formula; case; functional; remark; result
a-SiO2 with a surface OH coverage of 4.1 per nm²; "reaction O-[C2H6ClSi]* + Hf(NMe2)4 → O-Hf(NMe2)3* + [C2H6ClSi]NMe2 (Hf(NMe2)4 = tetrakis(dimethylamido)hafnium) at a full inhibitor layer of dichlorodimethylsilane (bound by SiMe2Cl2 + H* → SiC2H6Cl* + HCl; 2.8 per nm²), at a gas pressure of 10 Pa, in a 1.45 nm² simulation cell"; transition-state theory on optB88-vdW//r²SCAN+rVV10; "not checked against measurements; an unconfirmed saddle; one patch of a glass that a learned potential made; the slab has a lower form; with estimated vibrations"; "lg(r_net / s⁻¹) per site, competing pathways excluded, T = 150 °C -27.1; lg(r_net / s⁻¹) per site, competing pathways excluded, T = 250 °C -23.0; lg(r_net / s⁻¹) per site, competing pathways excluded, T = 350 °C -20.1"
amorphous Si3N4 with 4.3 NH2 and 4.3 NH per nm²; "reaction N-[C3H7Cl2Si]* + MoO2Cl2 → N-MoOCl2(O[C3H7Cl2Si])* at a full inhibitor layer of trichloro(propyl)silane (bound by Si(nPr)Cl3 + H* → SiC3H7Cl2* + HCl; 2.6 per nm²), 1.16 nm² cell, gas at 10 Pa"; transition-state theory on r²SCAN+rVV10; "not checked against measurements; its edge-sharing tetrahedra may be unusually reactive; one patch of a glass that a learned potential made; the product can fall back, so it assumes a further step that takes 1 s; the slab has a lower form; the top may be a constrained point on the way into the layer; with estimated vibrations"; "lg(r_net / s⁻¹) per site, competing pathways excluded, T = 250 °C -17.9; lg(r_net / s⁻¹) per site, competing pathways excluded, T = 400 °C -14.0; lg(r_net / s⁻¹) per site, competing pathways excluded, T = 550 °C -12.5"
bare Cu(111); "reaction Hf(NMe2)4 → C8H23HfN4* + H* (by C-H scission; Hf(NMe2)4 = tetrakis(dimethylamido)hafnium) at a full inhibitor layer of 1,2,4-triazole (bound by triazole → C2H2N3* + ½ H2; 5.4 per nm²), 1.48 nm² cell, gas at 10 Pa"; transition-state theory on optB88-vdW//r²SCAN+rVV10; "not checked against measurements; assumes that the H is carried off; the inhibitors move aside, over an unknown barrier; with estimated vibrations"; "lg(r_net / s⁻¹) per site, competing pathways excluded, T = 150 °C -3.4; lg(r_net / s⁻¹) per site, competing pathways excluded, T = 250 °C -0.3; lg(r_net / s⁻¹) per site, competing pathways excluded, T = 350 °C 0.5"
bare W(110) surface; "reaction Ru(EtCp)2 → C14H17Ru* + H* (by C-H scission; Ru(EtCp)2 = bis(ethylcyclopentadienyl)ruthenium) at a full inhibitor layer of butanal (bound by butanal → C4H7O* + ½ H2; 4.0 per nm²), at a gas pressure of 10 Pa, in a 1.48 nm² simulation cell"; transition-state theory on rev-vdW-DF2//r²SCAN+rVV10; "not checked against measurements; assumes that the H is carried off; with estimated vibrations"; "lg(r_net / s⁻¹) per site, competing pathways excluded, T = 150 °C -18.5; lg(r_net / s⁻¹) per site, competing pathways excluded, T = 250 °C -15.3; lg(r_net / s⁻¹) per site, competing pathways excluded, T = 350 °C -13.1"
amorphous MoO3 with an OH density of 4.1 nm⁻², as a model of native Mo oxide; reaction O-H* + HfCp(OMe)3 → O-Hf(OMe)3* + CpH (HfCp(OMe)3 = (cyclopentadienyl)trimethoxohafnium), at a gas pressure of 10 Pa, in a 1.46 nm² simulation cell; transition-state theory on HSE06-D3(BJ)//r²SCAN+rVV10; "r2SCAN+rVV10 missed its lab check on sticking probabilities; includes a rearrangement of the surface; one patch of a glass that a learned potential made; with estimated vibrations"; "lg(r_net / s⁻¹) per site, competing pathways excluded, T = 150 °C 0.7; lg(r_net / s⁻¹) per site, competing pathways excluded, T = 250 °C -0.3; lg(r_net / s⁻¹) per site, competing pathways excluded, T = 350 °C -1.1; lg(r_net / s⁻¹) per site, competing pathways excluded, T = 450 °C -1.6"
bare Ru(0001) surface; "reaction PhCOOH → C7H5O2* + H* (by O-H scission; PhCOOH = benzoic acid), at a gas pressure of 10 Pa, in a 1.01 nm² simulation cell"; transition-state theory on optB88-vdW//r²SCAN+rVV10; r2SCAN+rVV10 missed its lab check on sticking probabilities; "lg(r_net / s⁻¹) per site, competing pathways excluded, T = 150 °C 4.4; lg(r_net / s⁻¹) per site, competing pathways excluded, T = 250 °C 4.3; lg(r_net / s⁻¹) per site, competing pathways excluded, T = 350 °C 4.3; lg(r_net / s⁻¹) per site, competing pathways excluded, T = 450 °C 4.2"
a-HfO2 with a surface OH coverage of 6.7 per nm²; reaction OH* + imidazole → N2C3H3* + H2O, at a gas pressure of 10 Pa, in a 1.19 nm² simulation cell; transition-state theory on HSE06-D3(BJ)//r²SCAN+rVV10; "r2SCAN+rVV10 missed its lab check on sticking probabilities; an upper limit; one patch of a glass that a learned potential made; other bonds change too; the product can fall back, so it assumes a further step that takes 1 s; with estimated vibrations"; "lg(r_net / s⁻¹) per site, competing pathways excluded, T = 150 °C -6.2; lg(r_net / s⁻¹) per site, competing pathways excluded, T = 250 °C -1.9; lg(r_net / s⁻¹) per site, competing pathways excluded, T = 350 °C -0.3; lg(r_net / s⁻¹) per site, competing pathways excluded, T = 450 °C 0.3"
bare Mo(110) surface; reaction Ru(dmbd)(CO)3 → Ru(CO)3* + dmbd* (Ru(dmbd)(CO)3 = tricarbonyl(2,3-dimethylbutadiene)ruthenium), at a gas pressure of 10 Pa, in a 1.12 nm² simulation cell; transition-state theory on rev-vdW-DF2//r²SCAN+rVV10; "this method missed its lab check on sticking probabilities; from a constrained structure, not a true saddle; with estimated vibrations"; "lg(r_net / s⁻¹) per site, competing pathways excluded, T = 150 °C 2.3; lg(r_net / s⁻¹) per site, competing pathways excluded, T = 250 °C 3.8; lg(r_net / s⁻¹) per site, competing pathways excluded, T = 350 °C 3.5; lg(r_net / s⁻¹) per site, competing pathways excluded, T = 450 °C 3.1"
a-TiO2 with a surface OH coverage of 4.1 per nm²; reaction pyridine → C5H5N(H)* (in which the surface's O-H bond parts, with what it took from the surface in brackets), at a gas pressure of 10 Pa, in a 1.46 nm² simulation cell; transition-state theory on ωB97M-V//r²SCAN+rVV10; "r2SCAN+rVV10 missed its lab check on sticking probabilities; no saddle was found; one patch of a glass that a learned potential made; the product can fall back, so it assumes a further step that takes 1 s"; "lg(r_net / s⁻¹) per site, competing pathways excluded, T = 150 °C 2.9; lg(r_net / s⁻¹) per site, competing pathways excluded, T = 250 °C -0.1; lg(r_net / s⁻¹) per site, competing pathways excluded, T = 350 °C -2.2; lg(r_net / s⁻¹) per site, competing pathways excluded, T = 450 °C -3.7"
TiN(100) (clean surface); "reaction MoF6 → MoF5* + F* at a full inhibitor layer of butylphosphonic acid (bound by BuPO3H2 → PC4H10O3* + ½ H2; 5.6 per nm²), at a gas pressure of 10 Pa, in a 1.78 nm² simulation cell"; transition-state theory on optB88-vdW//r²SCAN+rVV10; "not checked against measurements; from a constrained structure, not a true saddle; its electronic state is in doubt; the adsorbed precursor is ionized, so this holds only at about one per cell; the final products' energy is unknown; with estimated vibrations"; "lg(r_net / s⁻¹) per site, competing pathways excluded, T = 250 °C -54.2; lg(r_net / s⁻¹) per site, competing pathways excluded, T = 400 °C -42.3; lg(r_net / s⁻¹) per site, competing pathways excluded, T = 550 °C -34.7"
amorphous Al2O3 with 7.2 OH per nm²; reaction Hf(MeCp)2Me2 → Hf(MeCp)2Me* + Me* (Hf(MeCp)2Me2 = dimethylbis(methylcyclopentadienyl)hafnium), 2.22 nm² cell, gas at 10 Pa; transition-state theory on r²SCAN+rVV10; "this method missed its lab check on sticking probabilities; a lower path may exist; includes a surface proton's move; one patch of a glass that a learned potential made; the product can fall back, so it assumes a further step that takes 1 s; the slab has a lower form; with estimated vibrations"; "lg(r_net / s⁻¹) per site, competing pathways excluded, T = 150 °C -11.5; lg(r_net / s⁻¹) per site, competing pathways excluded, T = 250 °C -12.4; lg(r_net / s⁻¹) per site, competing pathways excluded, T = 350 °C -13.0; lg(r_net / s⁻¹) per site, competing pathways excluded, T = 450 °C -13.4"
wz-CoO(0001) with 5.7 bridging OH nm⁻², as a model of the native oxide on cobalt; reaction pyridine → C5H4N* + H* (by C-H scission), at a gas pressure of 10 Pa, in a 1.40 nm² simulation cell; transition-state theory on rev-vdW-DF2//r²SCAN+rVV10; "this method missed its lab check on sticking probabilities; a by-product's leaving isn't counted; a lower path may exist; includes a rearrangement of the surface; other bonds change too; the product can fall back, so it assumes a further step that takes 1 s; this method nearly closes the oxide's gap"; "lg(r_net / s⁻¹) per site, competing pathways excluded, T = 150 °C -3.6; lg(r_net / s⁻¹) per site, competing pathways excluded, T = 250 °C -5.3; lg(r_net / s⁻¹) per site, competing pathways excluded, T = 350 °C -6.5; lg(r_net / s⁻¹) per site, competing pathways excluded, T = 450 °C -7.4"
Si(100)-(2×1):H with one H per dimer atom; reaction Mo(C6H6)2 → Mo(C6H6)* + C6H6, at a gas pressure of 10 Pa, in a 1.18 nm² simulation cell; transition-state theory on optB88-vdW//r²SCAN+rVV10; "r2SCAN+rVV10 missed its lab check on sticking probabilities; a lower path may exist; a structure isn't fully relaxed; other bonds change too; the saddle covers only part of the step"; "lg(r_net / s⁻¹) per site, competing pathways excluded, T = 150 °C -9.5; lg(r_net / s⁻¹) per site, competing pathways excluded, T = 250 °C -7.5; lg(r_net / s⁻¹) per site, competing pathways excluded, T = 350 °C -6.2; lg(r_net / s⁻¹) per site, competing pathways excluded, T = 450 °C -5.2"